Compound; Case; Functional; Remark; net areal density of Si atoms added per cycle at 200 °C [atoms/nm²]; net areal density of Ti atoms added per cycle at 200 °C [atoms/nm²]; net areal density of Si atoms added per cycle at 400 °C [atoms/nm²]; net areal density of Ti atoms added per cycle at 400 °C [atoms/nm²]
thermal ALD of TiSi2 on Si-terminated C54-TiSi2(111) from TiCpCl3, then Si2Cl6, then H2; doses: 10 Pa for 2 s then 100 Pa for 10 s then 100 Pa for 10 s, with 5 s purges; a mean-field microkinetic model on rev-vdW-DF2 (worse than guessing on published processes); "this model missed its lab check; the model has no sink for the precursor's carbon, so any that stays limits growth; saturation is unsure, as dense layers rebuild the surface; no growth of TiSi2, with solid SiC favoured; that may be false, as this functional puts deposition too far uphill"; 0.00; 0.00; 0.00; 0.00